formula & space group & case & observed & functional & remark & result \\
\hline
CdNiO₂ & No. 166 & - & - & LAK & doubtful: it includes the strain energy of another functional's geometry & energy of formation -1.32 eV/atom \\
Bi₂FeAlO₆ & No. 38 & - & - & PBE & not the ground state; doubtful: it includes the strain energy of another functional's geometry & energy of formation -1.56 eV/atom \\
cadmium sulphide & No. 186 & on the lattice of CdSe & unstrained CdS (P63mc): band gap = 2.4 eV (295 K) & HSE06 & - & calculated smallest direct gap 1.944 eV \\
K2AgSbBr6 & Fm-3m & - & - & LAK & - & hole mass (harmonic mean over directions) 0.339 m_e \\
Fe₆SnAs & No. 187 & -3% biaxial strain in the (0001) plane & - & CHGNet 0.3.0 (machine-learned potential) & - & energy relative to the unstrained cell 10.80 meV/atom; mean in-plane stress, positive in tension -4.833 GPa \\
InSbSTe₂ & - & isolated sheet & - & LDA & - & mean distance to the nearest neighbour 2.802 Å; height between the outermost atoms 6.693 Å; lattice constant a 4.094 Å; mean distance from the In site to its 6 nearest neighbours 2.933 Å \\
TiSSe & - & isolated sheet, on the lattice of SnSSe & - & HSE06 & - & calculated band gap 1.14 eV \\
KLaTiNbO₆ & No. 216 & - & - & PBE & - & density of states within about 0.2 eV of the Fermi level 0.197 states/eV per atom \\
Pb₂Cd₂SnS₅ & No. 160 & - & - & TPSS & doubtful & mean electron mass 0.17 m_e \\
Mg₄Ge₂SnSiN₈ & No. 1 & - & - & PBE & - & lattice constant a 5.233 Å; lattice constant b 5.590 Å; lattice constant c 6.709 Å; density 4.242 g/cm³; mean distance to the nearest neighbour 1.904 Å; shortest distance from N to its first shell of neighbours 1.775 Å \\
Au₃PdCu₄Sn₄ & No. 38 & -0.75% uniaxial strain along [100] & - & PBEsol & - & calculated band gap 0.00 eV \\
CaZn₂O₃ & No. 146 & at 5 GPa & - & rigid-ion Morse (force field) & - & volume 13.0 Å³/atom \\